monoclinic ZrO2, Ag substitutional on Zr (AgZr), net spin 1 μB at charge 0 and 0 μB at charge -1 by HSE06 (remark: one charge is never the lowest (negative U); the same atoms are lower as another defect; such values missed their lab check) => ħω_eff, charge state q = 0, along the 0/-1 configuration coordinate 34 meV, reorganisation energy λ for q = -1, starting at the q = 0 equilibrium geometry 1.49 eV, mean number of phonons emitted (Huang–Rhys factor) on relaxing in charge state -1 from the charge 0 geometry 36, ħω_eff, charge state q = -1, along the 0/-1 configuration coordinate 37 meV, luminescence band width at 0 K for capture of an electron by the defect with charge 0 0.62 eV
wurtzite GaN (P63mc), Li on Ga's site next to O on N's site, net spin 2 μB at charge +1 and 1 μB at charge 0 by DD-r²SCAN (remark: such values missed their lab check) => ħω_eff, charge state q = +1, along the +1/0 configuration coordinate 35 meV, reorganisation energy λ for q = 0, starting at the q = +1 equilibrium geometry 0.73 eV, mean number of phonons emitted (Huang–Rhys factor) on relaxing in charge state 0 from the charge +1 geometry 15, ħω_eff, charge state q = 0, along the +1/0 configuration coordinate 44 meV
hafnon (HfSiO4), N substitutional on O (NO), net spin 2 μB at charge +3 and 1 μB at charge +2, in a metastable form at charge +2 by r2SCAN (remark: one charge is never the lowest (negative U); the same atoms are lower as another defect; the spin is unsure; such values missed their lab check) => ħω_eff, charge state q = +3, along the +3/+2 configuration coordinate 26 meV, reorganisation energy λ for q = +2, starting at the q = +3 equilibrium geometry 1.85 eV, mean number of phonons emitted (Huang–Rhys factor) on relaxing in charge state +2 from the charge +3 geometry 44, ħω_eff, charge state q = +2, along the +3/+2 configuration coordinate 38 meV, luminescence band width at 0 K for capture of an electron by the defect with charge +3 0.62 eV
anatase (TiO2), Ni substitutional on Ti (NiTi), net spin 1 μB at charge +1 and 0 μB at charge 0 by r2SCAN (remark: the same atoms are lower as another defect; such values missed their lab check) => ħω_eff, charge state q = +1, along the +1/0 configuration coordinate 32 meV, reorganisation energy λ for q = 0, starting at the q = +1 equilibrium geometry 1.12 eV, mean number of phonons emitted (Huang–Rhys factor) on relaxing in charge state 0 from the charge +1 geometry 22, ħω_eff, charge state q = 0, along the +1/0 configuration coordinate 45 meV, luminescence band width at 0 K for capture of an electron by the defect with charge +1 0.55 eV